Simulation summary

- RuTi in Pm-3m, O migration by the interstitial mechanism: r2SCAN + harmonic transition-state theory (remark: not checked against measurements) log10 of the diffusivity in m²/s (100 °C) -31.5, log10 of the diffusivity in m²/s (400 °C) -20.3, log10 of the diffusivity in m²/s (800 °C) -15.1, activation energy of diffusion (Arrhenius slope at 400 °C) 1.87 eV, log10 of the diffusion prefactor D0 in m²/s (400 °C) -6.3
- HCOO on Rh(111) in the presence of preadsorbed acac (1.9 ligands/nm²), 1.57 nm² cell, acac: acetylacetonate: RPBE//rev-vdW-DF2 (remark: the same calculation in rev-vdW-DF2 missed its lab check on clean surfaces; the clean surface's cell may differ in width) change in adsorption energy from the clean surface (positive if weaker) 0.26 eV
- single Al atom adsorbed at a close-packed step of Ta(110): transition-state theory on RPBE with PBEsol's prefactor (remark: the same calculation in r2SCAN+rVV10 missed its lab check on barriers; the prefactor is assumed, and may be tenfold off) rate per path of descending the step by exchange (25 °C) 58000 s⁻¹, rate per path of descending the step by exchange (100 °C) 2.2e+06 s⁻¹, rate per path of descending the step by exchange (250 °C) 1.4e+08 s⁻¹, rate per path of descending the step by exchange (400 °C) 1.4e+09 s⁻¹
- bilayer of H-MoSeTe (Se-Mo-Te from the bottom) on H-MoSeTe (Te-Mo-Se from the bottom) in AbA AbA stacking, stacking listed bottom to top, anions in uppercase: optB86b-vdW (remark: not checked against measurements; sensitive to the choice of valence shells) energy relative to AbA BcB stacking 89.26 meV per unit cell, interlayer spacing between the facing atomic planes 3.761 Å
- MgZn7Se8 in F-43m, Ag on Zn's site, an ordered alloy, on the 4b site with 4 Se neighbours at a mean 2.47 Å: hybrid DFT (HSE06) (remark: less sure for a partly filled d or f shell; the host's gap may be too narrow) transition level above valence band (0/-1) 0.57 eV, transition level below conduction band (0/-1) 1.92 eV
- clean anatase TiO<sub>2</sub> (001) slab, etch step *TiF2 + HF(g) → *TiF2-F + H (on 1 F) (HF splitting its H-F bond; once the site has reacted with 2 HF), 1.28 nm² supercell: HSE06-D3(BJ)//r2SCAN+rVV10 (remark: not checked against measurements; a barrierless path may exist; a higher saddle may lie on the way; a lower path may exist; other bonds change too; the product isn't quite the equation's; the saddle may be that of another motion; the surface is metastable, as it has a lower form) reverse barrier 1.33 eV
- the aqueous cleavage of the Si-O bond of SiF3-OSi(OH)3 (a cluster model of SiO2) by water, 2 further explicit waters, in pure water, associative path: PBE0-D3(BJ)/SMD//B3LYP-D4 (remark: this method missed its lab check) Gibbs energy of the third intermediate relative to the separated reactants (adduct, 25 °C) 25.2 kJ/mol, Gibbs energy of the fourth transition state relative to the separated reactants (Si-O breaks, 25 °C) 34.6 kJ/mol, Gibbs energy of the product complex relative to the separated reactants (25 °C) 15.0 kJ/mol
- gallium mononitride in P6<sub>3</sub>mc, V_N at the perfect basal screw dislocation, Burgers vector 1/3⟨11-20⟩, line along ⟨11-20⟩, core structure: shuffle set, in the middle of a six-membered ring, one defect per 12.7 Å of line: DFT (r2SCAN) (remark: this method missed its lab check in Si; the core shifts or is rebuilt, so it depends on the defects' spacing) binding energy to the dislocation (positive if they attract, Fermi level 0.16 eV above the valence band) 1.81 eV, binding energy to the dislocation (positive if they attract, Fermi level 2.15 eV above the valence band) 2.23 eV
- AlCl2* + CuCl* → AlCl3* + Cu* step on the (101) facet of θ-phase CuAl2 with Al/Cu termination: optB88-vdW//rev-vdW-DF2 (remark: the same calculation in rev-vdW-DF2 missed its lab check; only an estimate, as no saddle converged) activation barrier from the separately adsorbed reactants 0.43 eV
- zinc blende GaN doped with 16.7% Sb on the cation sites, zero stress, one Ga<sub>40</sub>Sb<sub>8</sub>N<sub>48</sub> special quasirandom structure (SQS): r2SCAN+rVV10 (remark: not checked against measurements; sensitive to the k-mesh or electronic state) energy relative to the wurtzite phase 6.6 meV per formula unit
- amorphous In-Ga-Zn-O (In:Ga:Zn = 2:1:2), O atom (bonded to 2 In, 1 Ga and 1 Zn; 3.81 Å from the defect) at interstitial H (charge +1; as a hydroxyl; nearest metals Ga at 2.4 Å, Zn at 2.4 Å, Ga at 2.9 Å, Zn at 3.0 Å and In at 3.3 Å): LAK on r2SCAN geometries (remark: such values missed their lab check; a learned potential made the glass) quadrupole coupling C_Q of ¹⁷O 2.74 MHz
- In substituting for Se in free-standing monolayer 1T-PtSe<sub>2</sub>: hybrid DFT (HSE06) (remark: such sites, shapes and spins missed their lab check) net spin moment (charge -1) 0.0 μB, distance from the In atom to its nearest neighbour, Pt (charge -1) 2.58 Å, Bader charge of the In atom (charge -1) 0.91 e, net spin moment (charge -2) 1 μB, distance from the In atom to its nearest neighbour, Pt (charge -2) 2.67 Å, Bader charge of the In atom (charge -2) 0.72 e
- strontium-doped monoclinic ZrO<sub>2</sub>, S.G. P21/c, 3.12% cation-site doping, O-site vacancies 1.56% compensating and 1.56% uncompensated, zero stress, one Zr<sub>31</sub>SrO<sub>62</sub> special quasirandom structure (SQS): DFT (r2SCAN) (remark: not checked against measurements) mean static permittivity (at fixed strain) 20.3, mean optical permittivity 5.02, lowest principal static permittivity (at fixed strain) 16.7, middle principal static permittivity (at fixed strain) 21.4, highest principal static permittivity (at fixed strain) 22.9
- tetragonal (P42/nmc) ZrO2 with Sr on 6.25% of the cation sites and W on 6.25% of the cation sites, stress-free, one quasi-random Zr28Sr2W2O64 cell: HSE06 on r2SCAN+rVV10 geometries (remark: not checked against measurements) calculated band gap (counting any defect levels) 4.2 eV
- Si diffusion along the coincidence interface of Rh(111) with bcc Ta(110), 6:5 surface unit cells, twist angle 19.5°, in-plane strain in Ta of -0.4% and -2.4%: DFT (PBEsol) (remark: the same calculation in r2SCAN missed its lab check; an idealized interface) energy of the substitutional Si above the most stable state of Si there 0.00 eV
- gaseous RuI3, name: ruthenium triiodide: binary-encounter-Bethe (BEB) theory on G0W0 levels//ωB97X-D3(BJ) (remark: not checked against measurements) total electron-impact ionization cross section at 10 eV 0.394 Å², total electron-impact ionization cross section at 12 eV 2.75 Å², total electron-impact ionization cross section at 15 eV 7.08 Å², total electron-impact ionization cross section at 20 eV 12.5 Å², total electron-impact ionization cross section at 30 eV 18.7 Å², total electron-impact ionization cross section at 50 eV 22.2 Å²
- otherwise clean InN(10-10) surface, reaction OH* → O* + H* (decomposition of an adsorbed fragment; the group's H moves to a surface N atom that is three or more bonds from its site, and its O atom bonds to a surface In atom that is two bonds from its site) at two bonded surface atoms (In-OH and N-H), 1.61 nm² supercell: transition-state theory on rev-vdW-DF2//r2SCAN+rVV10 (remark: r2SCAN+rVV10 missed its lab check on barriers) log10 of the rate constant of crossing the barrier in s⁻¹ (400 °C) 6.0, log10 of the rate constant of crossing the barrier in s⁻¹ (550 °C) 7.1, log10 of the rate constant of crossing the barrier in s⁻¹ (700 °C) 7.8
- Co in P63/mmc, free-standing 0.79 nm thick (0001) film, 4 atomic layers, with 9.6 H atoms/nm² adsorbed in an ordered layer on the top face: RPBE on rescaled PBEsol geometries (remark: this method missed its lab check on elements' work functions) work function (mean of the top and bottom faces) 4.75 eV
- rock-salt MgO with 2 Ti for Mg and 2 Mg vacancies in 16 formula units, lowest arrangement found, stress-free, space group C2/m: r2SCAN+rVV10 (remark: not checked against measurements) mean bond length of Mg 2.082 Å, shortest bond of Mg 1.964 Å, effective coordination number of Mg 5.7, largest displacement of Mg from its ideal site 0.14 Å, mean bond length of Ti 1.962 Å, shortest bond of Ti 1.831 Å
- the aqueous cleavage of the Si-H bond of SiH3-H by OH⁻ with N(CH3)4⁺, 3 further explicit waters, etchant at 1 mol/L, its parts already together, associative path: LC-ωPBE-D3(BJ)/SMD//B3LYP-D4 (remark: this method missed its lab check) Gibbs energy of the reactant complex relative to the separated reactants (25 °C) 20.6 kJ/mol, Gibbs energy of the first transition state relative to the separated reactants (Si-O forms, 25 °C) 49.5 kJ/mol, Gibbs energy of the first intermediate relative to the separated reactants (adduct, 25 °C) 39.1 kJ/mol, Gibbs energy of the second intermediate relative to the separated reactants (with the bond broken and a new group on the center, 25 °C) 40.1 kJ/mol, Gibbs energy of the product complex relative to the separated reactants (25 °C) -56.5 kJ/mol
- B substituting for Si at the coincidence interface of B20 CoSi(001) with Ta-terminated WC-type TaN(0001), substituting for Si 0.7 Å from the interface plane, one solute atom per 1.54 nm², matched at 8:21 surface cells, rotated by 0°, TaN strained by -0.5% and -1.5%: DFT (r2SCAN) (remark: not checked against measurements; an idealized interface, with no sites tried inside the TaN; r2SCAN probably overstates its magnetism; the host has moments that may be an artifact; the interface was relaxed in a higher electronic state; the solute relaxes over 1 Å off that site) segregation energy from a substitutional site in bulk CoSi (negative if bound) -0.60 eV
- initially bare (110) surface of rutile GeO<sub>2</sub> after exchanging 1.9 oxygen atoms per square nanometer for 2 bromine atoms apiece, 1.07 nm² supercell: HSE06//r2SCAN+rVV10 (remark: sensitive to the slab's thickness) shift of the vacuum level from the unmodified surface (against the potential deep in the slab) -0.19 eV
- thermal ALD of Mo5Si3 on Si-terminated Mo5Si3(110) from MoH2Cp2, then Si2Cl6, then H2, doses: 10 Pa for 2 s then 100 Pa for 10 s then 100 Pa for 10 s, with 5 s purges: a mean-field microkinetic model on r2SCAN+rVV10//rev-vdW-DF2 (worse than guessing on published processes) (remark: this model missed its lab check; the model has no sink for the precursor's carbon, so any that stays limits growth; no growth of Mo5Si3; that may be false, as this functional puts deposition too far uphill) net Mo growth per cycle (100 °C) 0.00 atoms/nm², net Si growth per cycle (100 °C) 0.00 atoms/nm², net Mo growth per cycle (200 °C) 0.00 atoms/nm², net Si growth per cycle (200 °C) 0.00 atoms/nm², net Mo growth per cycle (300 °C) 0.00 atoms/nm², net Si growth per cycle (300 °C) 0.00 atoms/nm²
- (101)-oriented α-cristobalite SiO<sub>2</sub> with a single-silanol surface concentration of 4.9 × 10¹⁴ cm⁻², C atom (in C4H10InO3; bonded to 2 H, C and In) of the adsorbed product of the step O-InEt2* + O3 → O-InEt(OOOEt)* (earlier: InEt3 binds at O-H and loses Et as C2H6), coverage = 0.61/nm2: r2SCAN on r2SCAN+rVV10 geometries (remark: the product may have lower forms) Bader charge of C (ground state) -0.33 e, Bader charge of C (with the core hole, counting its charge) -1.15 e, adsorbate's gain of Bader electrons with the core hole (which overstates the charge transfer) 0.13
- an O vacancy near the interface of SiO2 on relaxed Si0.25Ge0.75(001), 2.9 Å into the amorphous SiO2 from interface 2, at a site bonded to 2 Si: hybrid DFT (HSE06) (remark: one site in one model; one charge is only metastable; this method missed its lab check) transition level above valence band of amorphous SiO2 (+2/0) 2.71 eV, transition level below conduction band of amorphous SiO2 (+2/0) 4.76 eV, transition level above valence band of Si0.25Ge0.75 (+1/0) -3.08 eV, transition level below conduction band of Si0.25Ge0.75 (+1/0) 3.91 eV, transition level above valence band of amorphous SiO2 (+1/0) 1.30 eV, transition level below conduction band of amorphous SiO2 (+1/0) 6.17 eV
- the reaction SiF2N(CH3)2* → N(CH3)2* + SiF2* on Si/Ti-terminated Ti5Si3(0001): rev-vdW-DF2 (remark: this method missed its lab check; the program warned about an electronic state; the barrier may be too low, as DFT didn't follow the whole path) activation barrier from the adsorbed reactant 1.22 eV
- rhombohedral LaAlO3 in R-3c, F on O's site next to Sr on La's site, charge 0, atom: O with 2 Al at 1.89 Å, 3 La at 2.57 to 2.76 Å and 1 Sr at 2.61 Å, 2.6 Å from the defect: DFT (r2SCAN) Bader charge of O (ground state) -1.57 e, change in the Bader charge of O (from the perfect crystal) -0.02 e
- S/Mo(100) at a coverage of 1.3 atoms/nm², recoil ejection of Mo from the surface, Mo given momentum along the outward surface normal, 9 Mo-Mo and 1 Mo-S bonds to the rest of the surface, Δz = 1.42 Å below the highest atom, 0.79 nm² cell, 0 K: r2SCAN molecular dynamics (remark: this method missed its lab check on differences between elements' cohesive energies; may be off, as the trajectory didn't conserve energy well; r2SCAN probably overstates the slab's magnetism; it probably has to squeeze past another atom; from the kinematics of one elastic head-on hit from behind, so not a sputtering threshold) minimum He ion energy to give the threshold recoil 47.4 eV, minimum Ne ion energy to give the threshold recoil 12.7 eV, minimum Ar ion energy to give the threshold recoil 8.78 eV, minimum Kr ion energy to give the threshold recoil 7.32 eV, minimum Xe ion energy to give the threshold recoil 7.47 eV, minimum electron energy to give the threshold recoil 255 keV
- InGaZnO<sub>4</sub> in a low-density amorphous state at 5.53 g/cm³, O atom (neighbours Zn at 1.87 Å (which has 4 O), In at 2.03 Å (4 O), In at 2.08 Å (5 O)), sample 6, generated by quenching, no defect introduced, smeared by 1 eV, energy axis anchored to the peak position measured for ZnO: r2SCAN with a full core hole (remark: such values missed their lab check; a learned potential made the glass) onset of the O K-edge absorption (where the cross-section reaches 0.25 Mb) 531.47 eV, centroid of the O K-edge absorption (over 528 to 548 eV) 538.48 eV, peak energy of the O K-edge absorption (1st of 4 peaks) 533.4 eV, peak energy of the O K-edge absorption (2nd of 4 peaks) 537.7 eV, peak energy of the O K-edge absorption (3rd of 4 peaks) 541.1 eV, peak energy of the O K-edge absorption (4th of 4 peaks) 543.9 eV
- bare Ge(100), with buckled dimers (p(2×2)), band of the Ge-Si stretch of Si bonded to three C and Ge (mixed with the motion of the slab's own bonds; one mode per cell) at the reacting site after the step SiMe3(NMe2) → SiMe3* + NMe2*, 1.3 nm² cell: r2SCAN+rVV10 (remark: the product may have lower forms) harmonic wavenumber 345 cm-1, harmonic wavenumber with D in place of H 325 cm-1
- amorphous indium-zinc oxide (5:1 In:Zn), O atom (bonded to 4 In at 2.09 to 2.34 Å), pristine structure from quench run 3: LAK on r2SCAN geometries (remark: such values missed their lab check; a learned potential made the glass) quadrupole coupling C_Q of ¹⁷O 2.51 MHz
- monoclinic HfO2 in P21/c, Zr on Hf's site next to a vacancy of O, charge +1, spin 1/2, on the O site with 3 Hf at a mean 2.08 Å, about C1 symmetry, nucleus: Hf with 6 O at 2.03 to 2.22 Å, 3.43 Å from the atom with the most spin: hybrid DFT (HSE06) (remark: the isotropic part lacks core polarization) principal ¹⁷⁷Hf hyperfine value (smallest in size) 44.0 MHz, principal ¹⁷⁷Hf hyperfine value (middle in size) 47.9 MHz, principal ¹⁷⁷Hf hyperfine value (largest in size) 72.5 MHz